Ge, C at a substitutional site neighboring F in an interstitial position, at the measured lattice, charge -1, C2v symmetry
functional: r²SCAN
remark: the cell may be too small
average C–Ge bond length (4 bonds of the defect C, 64-site supercell, single k-point): 2.114 angstrom
average F–Ge bond length (2 bonds of the defect F, 64-site supercell, single k-point): 2.145 angstrom
total magnetic moment (spin contribution): 0 Bohr magnetons